1. MnZrS3 in P21/m: r²SCAN magnitude of the Zr quadrupole coupling constant 21.9 MHz, highest nuclear quadrupole resonance frequency of zirconium 6.25 MHz
2. BaScSe2 in R-3m: r²SCAN+rVV10 magnitude of the Sc quadrupole coupling constant 0.466 MHz, highest nuclear quadrupole resonance frequency of scandium 0.100 MHz, principal EFG component Vzz at the Se site -1.62 ×10²¹ V/m², asymmetry parameter of the electric field gradient at Se 0.00
3. BaRu(AsO4)2 in P-3: r²SCAN magnitude of the Ru quadrupole coupling constant 214 MHz, highest nuclear quadrupole resonance frequency of ruthenium 61.7 MHz, principal EFG component Vzz at the As site -6.34 ×10²¹ V/m², asymmetry parameter of the electric field gradient at As 0.41, magnitude of the As quadrupole coupling constant 47.7 MHz, highest nuclear quadrupole resonance frequency of arsenic 24.5 MHz
4. NbRh3In2 in P4/mmm: r²SCAN magnitude of the In quadrupole coupling constant 63.6 MHz, highest nuclear quadrupole resonance frequency of indium 10.6 MHz
5. MgVSiO5 in Cc: r²SCAN+U magnitude of the V quadrupole coupling constant 7.29 MHz, highest nuclear quadrupole resonance frequency of vanadium 1.53 MHz, principal EFG component Vzz at the Si site 1.55 ×10²¹ V/m², asymmetry parameter of the electric field gradient at Si 0.39
6. NaBaAsF6 in P312: r²SCAN magnitude of the Ba quadrupole coupling constant 22.1 MHz, highest nuclear quadrupole resonance frequency of barium 11.0 MHz, principal EFG component Vzz at the As site 0.52 ×10²¹ V/m², asymmetry parameter of the electric field gradient at As 0.00, magnitude of the As quadrupole coupling constant 3.91 MHz, highest nuclear quadrupole resonance frequency of arsenic 1.95 MHz
7. LaPdCuGa2 in I-4m2: r²SCAN magnitude of the Pd quadrupole coupling constant 84.1 MHz, highest nuclear quadrupole resonance frequency of palladium 25.2 MHz, principal EFG component Vzz at the Cu site 0.79 ×10²¹ V/m², asymmetry parameter of the electric field gradient at Cu 0.00, magnitude of the Cu quadrupole coupling constant 4.19 MHz, highest nuclear quadrupole resonance frequency of copper 2.10 MHz
8. Ba2Zn(PO4)2 in C2/m: r²SCAN magnitude of the Zn quadrupole coupling constant 57.3 MHz, highest nuclear quadrupole resonance frequency of zinc 17.2 MHz, principal EFG component Vzz at the P site -1.66 ×10²¹ V/m², asymmetry parameter of the electric field gradient at P 0.94